| Formula | Space group | Case | Functional | Remark | Result | expt. |
|---|---|---|---|---|---|---|
| orthorhombic BaAu | Pnma | (100) surface plane, 12.4 Å thick | HSE06 hybrid DFT | doubtful: it includes the strain energy of another functional's geometry | surface energy 0.52 J/m2 | - |
| tetragonal Cu2Ge | P4/nmm | (001) surface plane, 11.9 Å thick | HISS | - | calculated band gap 0.00 eV | - |
| orthorhombic Pb5S3SeTe | Imm2 | - | HISS+SOC | doubtful: the gap is so narrow that the bands may be inverted | hole mass (harmonic mean over directions) 0.066 m_e | - |
| SrCu2O4 | I41/a | Se substituting for O, 1 in 16 | r2SCAN+rVV10 | - | substitution energy 2.99 eV | - |
| rhombohedral Ti2InN | R3m | (11-20) surface plane, 6.1 Å thick | HISS | - | density of states within about 0.2 eV of the Fermi level 0.358 states/eV per atom | - |
| tetragonal Ti2Ir9Co | P4/mmm | Ru_Ir (site 1 of 4), 1 out of 36 | DFT (PBEsol) | not the ground state | substitution energy 0.18 eV | - |
| T-YNbO4 | - | Bi_Nb, x_Bi = 10% | HSE06 hybrid DFT | - | calculated widest gap near the Fermi level 3.660 eV; calculated gap between filled and empty levels 3.660 eV | undoped YNbO4 (C2/c): optical gap 4.3 eV (luminescence excitation spectrum) |
| tetragonal Fr2PtH2 | I4/mmm | (100) surface plane, 4.4 Å thick | MS-PBEl | - | ionization energy 2.17 eV | - |
| Cd5ZnS2Se4 | P31m | (10-10) surface, 18.9 Å film | r2SCAN-L | - | electron affinity 4.32 eV | - |
| tetragonal BeZnGe2As4 | I-4 | - | r2SCAN+D3(BJ)-ATM | - | hole mass (harmonic mean over directions) 0.167 m_e | - |
| orthorhombic Zr5Ti3N8 | Cmm2 | Mo_Zr (site 1 of 4), 1 out of 10 | r2SCAN+SOC | - | density of states within about 0.4 eV of the Fermi level 0.365 states/eV per atom | - |
| monoclinic GaAl2P2Sb | Cm | (010) surface plane, 8.0 Å thick | HSE12s+SOC | doubtful: it includes the strain energy of another functional's geometry | surface energy 0.75 J/m2 | - |